Computed values

Compound & Space group & Functional & Energy relative to the diamond structure [meV/atom] \\
\hline
hexagonal diamond silicon & - & DFT (LDA) & 10.66 \\
hcp tin & No. 194 & GFN1-xTB (tight binding) & -1190 \\